Computed values

Calculations on glassy La$_{0.6}$Ta$_{0.21}$Ti$_{0.19}$O$_{1.805}$ with r²SCAN (remark: a learned potential made the glass) yield a low-frequency dielectric constant of 23.4.